Simulation summary

(11-20) La2Au2SnAs surface (P-6m2), d_slab = 7.0 Å by DFT-PBEsol (remark: doubtful: it includes the strain energy of another functional's geometry) → surface energy 1.1 J/m²
cubic CsPbCl3 (Pm-3m) by DFT-r2SCAN → hole mass (harmonic mean over directions) 0.215 m_e